ordered BiOCl0.5Br0.5, ultrathin sheet, -2% in-plane biaxial strain; WC (remark: doubtful); ionization energy 7.14 eV
ordered Hf0.5Ti0.5WO4 (Cmm2), neutral H_i center, 24-atom simulation cell; r²SCAN; largest shift of a host atom 0.380 Å
NiPuC2 (Amm2), (010) face, film 9.0 angstroms in thickness; HSE; work function 3.77 eV
Zn3ScMg (P21/m), neutral Va_Zn center (9-fold site), 40-atom simulation cell; HSE; density of states within about 0.4 eV of the Fermi level 0.397 states/eV per atom
SnIn2Ti5 (I4/mmm); GGA-PBEsol; volume 17.9 Å³/atom
SnCr6Nb2 (Immm); PET-OMat-S (machine-learned potential); formation energy 0.12 eV/atom
PdSrTe (P-6m2), (11-20) face, film 4.6 angstroms in thickness; GGA-PBEsol; calculated band gap 1.10 eV
VNb2ZrN4 (Imm2), (100) face, film 7.4 angstroms in thickness; BLYP; work function 3.04 eV